{"formula": "HgZnCd4Se5Te", "sg": "Cm", "xc": "OFR2", "remark": "doubtful: it includes the strain energy of another functional's geometry", "E_mix (ref. Cd4Zn2Se5Te and Cd4Hg2Se5Te, both Cm) [meV per atom]": 5.247}